| compound | space group | case | functional | result |
|---|---|---|---|---|
| Ti4TaN5 | No. 194 | - | r2SCAN | bulk modulus K 308 GPa |
| Mg5WC4 | Pmmn | (011) surface | r2SCAN | ionization energy 3.7 eV |
| Sr2PbZrO6 | No. 14 | - | r²SCAN's bands and phonons, by Fröhlich's formula | Fröhlich parameter max(α_e, α_h) 4.6 |
| CaGeTe2 | Pmn21 | - | HSE06 | theoretical bandgap energy 1.4 eV |